Computed values

Crystal; Space group; Method; Calculated direct QP gap (G₀W₀+SOC) [eV]; Calculated ΔEg (direct minus fundamental, SOC-corrected G0W0) [eV]
α-sodium trioxovanadate(V); C2/c; G₀W₀@r2SCAN; 5.86; 0.03
LiPbBiF8; I-4; G₀W₀@r2SCAN (with r2SCAN's spin-orbit coupling added); 5.16; 0.00
NbSeS2; P-1; G₀W₀@r2SCAN (with r2SCAN's spin-orbit coupling added); 1.28; 0.29
Ba2SiTe4; P2_1/m; G₀W₀@r2SCAN (with r2SCAN's spin-orbit coupling added); 2.22; 0.05
Sc4O4(OH)3F; Cm; G₀W₀@r2SCAN; 7.57; 0.29
NaInS2; I-42d; G₀W₀@r2SCAN (with r2SCAN's spin-orbit coupling added); 3.65; 0.00
alpha-tellurium(IV) oxide; P4_12_12; G₀W₀@r2SCAN (with r2SCAN's spin-orbit coupling added); 4.57; 0.07
KAsS2; Cc; G₀W₀@r2SCAN (with r2SCAN's spin-orbit coupling added); 4.20; 0.08